HSE06 hybrid DFT run on Ga substituting for Si at the C54-TiSi2(111)/Si(001) interface, 1.12×10¹⁴/cm² (remark: the reference site may not be converged; an idealized interface; the same calculation in r2SCAN failed its lab check) finished: segregation energy relative to bulk silicon = -1.18 eV, dopant energy at the interface minus that in bulk C54-TiSi2 = -0.80 eV, dopant transfer energy from bulk Si to bulk C54-TiSi2 = -0.38 eV
HSE06 hybrid DFT run on H interstitial at the NiSi0.5Ge0.5(10-1)/Si0.5Ge0.5(111) interface, 1.88×10¹⁴/cm² (remark: an idealized interface; the same calculation in r2SCAN failed its lab check) finished: segregation energy E_seg from the Si0.5Ge0.5 interior = -1.63 eV, segregation energy E_seg from the NiSi0.5Ge0.5 interior = -0.63 eV, ΔE for solute transfer (bulk Si0.5Ge0.5 → bulk NiSi0.5Ge0.5) = -1.00 eV, change in n-type Schottky barrier height (doped − undoped) = 0.24 eV
r2SCAN meta-GGA run on N in place of Si at the interface of NiSi(101) on Si(111), 1.95×10¹⁴ per cm² (remark: another sort of site lies lower; an idealized interface; this method failed its lab check) finished: segregation energy relative to bulk silicon = -2.33 eV, segregation energy E_seg from the NiSi interior = -3.96 eV, relative solute energy in bulk NiSi (solute in bulk Si taken as zero) = 1.63 eV, change in n-type Schottky barrier height (doped − undoped) = 0.23 eV
r2SCAN meta-GGA run on B in place of Si at the interface of GaP on Si(001), 1.69×10¹⁴ per cm² finished: segregation energy relative to bulk silicon = -0.24 eV
r2SCAN meta-GGA run on In_Ga substitutional defect at the interface between NiAl(001) and GaAs(001), 0.78×10¹⁴/cm² (remark: an idealized interface; this method failed its lab check on Si and Ge) finished: segregation energy E_seg from the GaAs interior = -0.09 eV, change in n-type Schottky barrier height (doped − undoped) = 0.00 eV
r2SCAN meta-GGA run on P in place of Ge or Si at the interface of SiO2 on Si0.5Ge0.5(001), 1.62×10¹⁴ per cm² (remark: an idealized interface; this method failed its lab check) finished: segregation energy E_seg from the Si0.5Ge0.5 interior = -0.25 eV
r2SCAN meta-GGA run on Si(001)/SiO2 interface with roughness and interstitial Na, 0.42×10¹⁴/cm² (remark: an idealized interface; this method failed its lab check) finished: segregation energy relative to bulk silicon = -2.51 eV
r2SCAN meta-GGA run on H interstitial at the NiGe(010)/Ge(001) interface, 1.55×10¹⁴/cm² (remark: another sort of site lies lower; an idealized interface; this method failed its lab check) finished: segregation energy relative to bulk germanium = -1.34 eV, segregation energy E_seg from the NiGe interior = -0.48 eV, relative solute energy in bulk NiGe (solute in bulk Ge taken as zero) = -0.85 eV
HSE06 hybrid DFT run on B in place of Al, Ga or In at the interface of In0.5Al0.5P on In0.5Ga0.5P(001), 1.55×10¹⁴ per cm² finished: segregation energy E_seg from the In0.5Ga0.5P interior = 0.00 eV, segregation energy E_seg from the In0.5Al0.5P interior = -0.08 eV, ΔE for solute transfer (bulk In0.5Ga0.5P → bulk In0.5Al0.5P) = 0.07 eV, change in band lineup (In0.5Al0.5P minus In0.5Ga0.5P) = 0.00 eV
r2SCAN meta-GGA run on phosphorus occupying the germanium site at the interface of GaAs grown on (001)-oriented germanium, 1.55×10¹⁴/cm² finished: segregation energy relative to bulk germanium = -0.18 eV
r2SCAN meta-GGA run on substitutional Bi impurity (As or P site) at the In0.5Ga0.5P/GaAs(001) interface, 0.78×10¹⁴/cm² finished: segregation energy E_seg from the GaAs interior = -0.01 eV, segregation energy E_seg from the In0.5Ga0.5P interior = -0.11 eV, change in band lineup (In0.5Ga0.5P minus GaAs) = 0.00 eV
r2SCAN meta-GGA run on substitutional Sb at the SiO2/Si(001) interface, Si site, abrupt interface model, 0.84×10¹⁴/cm² (remark: a nearly equal site gives another shift; an idealized interface; this method failed its lab check) finished: segregation energy relative to bulk silicon = 0.07 eV
HSE06 hybrid DFT run on Te_As substitutional defect at the interface between Pd(001) and GaAs(001), 1.56×10¹⁴/cm² (remark: the reference site may not be converged; a lone dopant may differ; an idealized interface; the same calculation in r2SCAN failed its lab check on Si and Ge) finished: segregation energy E_seg from the GaAs interior = -1.23 eV
HSE06 hybrid DFT run on interstitial oxygen impurity at the film-substrate interface of GaAs on Ge(110), 1.46×10¹⁴/cm² finished: segregation energy relative to bulk germanium = -0.22 eV, segregation energy E_seg from the GaAs interior = -0.70 eV, relative solute energy in bulk GaAs (solute in bulk Ge taken as zero) = 0.48 eV, change in the band discontinuities (GaAs minus germanium) = 0.04 eV
r2SCAN meta-GGA run on O_As substitutional defect at the interface between TiN(001) and In0.5Ga0.5As(001), 1.44×10¹⁴/cm² (remark: an idealized interface; this method failed its lab check on Si and Ge) finished: segregation energy E_seg from the In0.5Ga0.5As interior = -1.63 eV
HSE06 hybrid DFT run on Ge on (001) Si with S substitution for either Ge or Si at the interface, 1.69×10¹⁴/cm² finished: segregation energy relative to bulk silicon = 0.01 eV, segregation energy relative to bulk germanium = 0.01 eV, partition energy ΔE_part (in Ge relative to in Si) = 0.00 eV
r2SCAN meta-GGA run on La in place of Ni at the interface of NiSi(101) on Si(111), 1.95×10¹⁴ per cm² (remark: another sort of site lies lower; a lone dopant may differ; an idealized interface; this method failed its lab check) finished: segregation energy E_seg from the NiSi interior = -3.84 eV, change in n-type Schottky barrier height (doped − undoped) = -0.32 eV
HSE06 hybrid DFT run on La-for-Ni substitution at the NiSi2/Si interface, NiSi2(001) ∥ Si(001), 1.69×10¹⁴/cm² (remark: another sort of site lies lower; a lone dopant may differ; an idealized interface; the same calculation in r2SCAN failed its lab check) finished: segregation energy E_seg from the NiSi2 interior = -3.38 eV
r2SCAN meta-GGA run on substitutional Bi impurity (As or P site) at the In0.5Al0.5As/InP(001) interface, 1.43×10¹⁴/cm² finished: segregation energy E_seg from the InP interior = -0.03 eV, segregation energy E_seg from the In0.5Al0.5As interior = -0.10 eV, ΔE for solute transfer (bulk InP → bulk In0.5Al0.5As) = 0.07 eV, change in band lineup (In0.5Al0.5As minus InP) = -0.01 eV
HSE06 hybrid DFT run on B-doped IrSi(001)/Si(111) interface (B on Si site), 1.3×10¹⁴/cm² (remark: another sort of site lies lower; the contact is strongly strained; an idealized interface; the same calculation in r2SCAN failed its lab check) finished: segregation energy relative to bulk silicon = -0.60 eV, segregation energy E_seg from the IrSi interior = -1.50 eV, relative solute energy in bulk IrSi (solute in bulk Si taken as zero) = 0.90 eV
r2SCAN meta-GGA run on Pt substituting for Ti at the Ti5Si3(10-11)/Si(001) interface, 0.56×10¹⁴/cm² (remark: another sort of site lies lower; a nearly equal site gives another shift; the contact is strongly strained; an idealized interface; this method failed its lab check) finished: segregation energy E_seg from the Ti5Si3 interior = 0.05 eV
r2SCAN meta-GGA run on W_Ti at the C49-TiSi2(010)/Si(001) interface, 1.69×10¹⁴/cm² (remark: the contact is strongly strained; an idealized interface; this method failed its lab check) finished: ΔE_seg from C49-TiSi2 = -0.91 eV
HSE06 hybrid DFT run on substitutional Te impurity (As or P site) at the In0.5Al0.5As/InP(001) interface, 1.43×10¹⁴/cm² finished: segregation energy E_seg from the InP interior = -0.01 eV, segregation energy E_seg from the In0.5Al0.5As interior = -0.08 eV, ΔE for solute transfer (bulk InP → bulk In0.5Al0.5As) = 0.07 eV
r2SCAN meta-GGA run on H interstitial at the NiSi(010)/Si(001) interface, 1.69×10¹⁴/cm² (remark: another sort of site lies lower; an idealized interface; this method failed its lab check) finished: segregation energy relative to bulk silicon = -1.26 eV, segregation energy E_seg from the NiSi interior = -0.61 eV, relative solute energy in bulk NiSi (solute in bulk Si taken as zero) = -0.65 eV, change in n-type Schottky barrier height (doped − undoped) = -0.12 eV
HSE06 hybrid DFT run on Mg_In substitutional defect at the interface between TiN(001) and InP(001), 1.43×10¹⁴/cm² (remark: a nearly equal site gives another shift; the reference site may not be converged; a lone dopant may differ; an idealized interface; the same calculation in r2SCAN failed its lab check on Si and Ge) finished: segregation energy E_seg from the InP interior = -0.81 eV
r2SCAN meta-GGA run on As in place of Si at the interface of ZrSi2(010) on Si(001), 0.42×10¹⁴ per cm² (remark: the contact is strongly strained; an idealized interface; this method failed its lab check) finished: segregation energy relative to bulk silicon = -0.71 eV, segregation energy E_seg from the ZrSi2 interior = 0.09 eV
r2SCAN meta-GGA run on As-doped NiGe(010)/Ge(001) interface (As on Ge site), 1.55×10¹⁴/cm² (remark: the reference site may not be converged; an idealized interface; this method failed its lab check) finished: segregation energy relative to bulk germanium = -0.79 eV, segregation energy E_seg from the NiGe interior = -0.20 eV, relative solute energy in bulk NiGe (solute in bulk Ge taken as zero) = -0.59 eV
r2SCAN meta-GGA run on B-doped Er3Si5(11-21)/Si(001) interface (B on Si site), 1.69×10¹⁴/cm² (remark: another sort of site lies lower; a lone dopant may differ; an idealized interface; this method failed its lab check) finished: segregation energy relative to bulk silicon = -0.70 eV, segregation energy E_seg from the Er3Si5 interior = -0.01 eV, relative solute energy in bulk Er3Si5 (solute in bulk Si taken as zero) = -0.70 eV, change in n-type Schottky barrier height (doped − undoped) = -0.02 eV
r2SCAN meta-GGA run on Ge-doped TiSi(101)/Si(001) interface (Ge on Si site), 1.69×10¹⁴/cm² (remark: an idealized interface; this method failed its lab check) finished: segregation energy relative to bulk silicon = -0.05 eV, segregation energy E_seg from the TiSi interior = -0.38 eV, relative solute energy in bulk TiSi (solute in bulk Si taken as zero) = 0.34 eV, change in n-type Schottky barrier height (doped − undoped) = -0.01 eV
r2SCAN meta-GGA run on Ga in place of Si at the interface of Pt2Si(001) on Si(001), 0.84×10¹⁴ per cm² (remark: another sort of site lies lower; the contact is strongly strained; an idealized interface; this method failed its lab check) finished: segregation energy relative to bulk silicon = -0.61 eV, segregation energy E_seg from the Pt2Si interior = -0.56 eV
HSE06 hybrid DFT run on O interstitial at the ZrSi2(010)/Si(001) interface, 1.69×10¹⁴/cm² (remark: the contact is strongly strained; an idealized interface; the same calculation in r2SCAN failed its lab check) finished: segregation energy relative to bulk silicon = -0.17 eV, segregation energy E_seg from the ZrSi2 interior = -1.00 eV, relative solute energy in bulk ZrSi2 (solute in bulk Si taken as zero) = 0.83 eV
HSE06 hybrid DFT run on C_As substitutional defect at the interface between TiN(001) and In0.5Ga0.5As(001), 1.44×10¹⁴/cm² (remark: the reference site may not be converged; an idealized interface; the same calculation in r2SCAN failed its lab check on Si and Ge) finished: segregation energy E_seg from the In0.5Ga0.5As interior = -0.81 eV